| compound | system | theory | remark | ionisation energy of occupied level 16, counted from the highest, degenerate levels grouped [eV] | ionisation energy of occupied level 17, counted from the highest, degenerate levels grouped [eV] | ionisation energy of occupied level 18, counted from the highest, degenerate levels grouped [eV] | ionisation energy of occupied level 19, counted from the highest, degenerate levels grouped [eV] | ionisation energy of occupied level 20, counted from the highest, degenerate levels grouped [eV] | ionisation energy of occupied level 21, counted from the highest, degenerate levels grouped [eV] |
|---|---|---|---|---|---|---|---|---|---|
| gaseous SiF3(OiPr) | name: trifluoro(isopropoxy)silane | G0W0@ωB97X-D3(BJ)//ωB97X-D3(BJ) | not checked against measurements | 20.8 | 23.1 | 25.5 | 32.2 | 37.8 | 38.6 |
| gaseous SiF3(OSiMe3) | name: trifluoro(trimethylsiloxy)silane | G0W0@ωB97X-D3(BJ)//ωB97X-D3(BJ) | not checked against measurements | 20.3 | 22.5 | 23.5 | 31.5 | 37.7 | 38.5 |